Calculated properties

Formula; Space group; Case; Method; Remark; Result
BaAuO2; C2/m; -; PBEsol+D3(BJ); doubtful: it includes the strain energy of another functional's geometry; formation energy from the elements -1.60 eV/atom
trigonal RuCo7Ni4; P3m1; silver-on-nickel substitution (site 4 of 4), 25% Ag; v2-sregTM; -; "density of states N(E) averaged over approximately E_F ± 0.4 eV 0.969 states/eV per atom; degree of spin polarisation around E_F -51.36 %; total spin moment per cell 13.55 μ_B; maximum local spin moment 1.829 μ_B"
orthorhombic Ni5Ge; Cmmm; -; GGA-PBEsol; without LO-TO splitting; highest-frequency Γ mode without LO–TO splitting 296 cm^-1
tetragonal K5AuO2Te; P4/mmm; platinum-on-gold substitution, 1 in 4; r²SCAN; -; "unit-cell parameter a 5.383 Å; cell parameter along the c axis 9.198 Å; average of the 2 shortest interatomic distances from the doping site 1.937 Å; per-atom volume change ΔV/V_0 -0.298 %"